1. interstitial H near the interface of amorphous Al2O3 on bixbyite In2O3(001), 2.3 Å into the bixbyite In2O3 from interface 1, bonded to 1 O at charge +1, bonded to 2 In at charge -1: hybrid DFT (HSE06) (remark: one site in one model; a metastable level; its depth differs with its charge; this method missed its lab check; includes rebonding) vertical level above valence band of bixbyite In2O3 (charge 0 to -1) 3.34 eV, relaxation energy after the vertical transition (charge 0 to -1) 1.77 eV, mass-weighted displacement ΔQ between the charge states (0/-1) 13.7 amu^½ Å